DFT results

A neutral missing Cd atom (v$_{\mathrm{Cd}}$) in CdSnSiO$_5$ (C2/c, no. 15) (48-atom simulation cell) was studied in r2SCAN meta-GGA, where its total magnetization of the cell equals 2 μ_B and its maximum site-projected spin moment equals 0.823 μ_B.

Within r2SCAN+D4, a neutral missing Ga atom (v$_{\mathrm{Ga}}$) (site 3 of 3) in Ga$_2$AlN$_3$ (P-4m2, no. 115) (48-atom simulation cell) is found to have a total magnetization of the cell of 3 μ_B and a maximum site-projected spin moment of 0.558 μ_B.

A neutral missing In atom (v$_{\mathrm{In}}$) (site 1 of 3) in ordered In$_{0.6}$Ga$_{0.4}$N (R3m, no. 160) (30-atom simulation cell) was studied in r2SCAN meta-GGA, where its total magnetization of the cell equals 3 μ_B and its maximum site-projected spin moment equals 0.738 μ_B.

Within DFT (PBEsol), a neutral missing P atom (v$_{\mathrm{P}}$) (next to 4 Ga) in Ga$_3$AlP$_3$Sb (R3m, no. 160) (32-atom simulation cell) (remark: doubtful: the moment doesn't fit the electron count, so bands are partly filled on this k-mesh) is found to have a total magnetization of the cell of 0.553 μ_B and a maximum site-projected spin moment of 0.070 μ_B.